Q: What does OFR2 give for W substituting for Cu in chalcostibite CuSbS2 in Pnma (1 in 8)?
A: The net spin moment of the cell is 1 μB and the largest spin moment on one atom is 0.479 μB.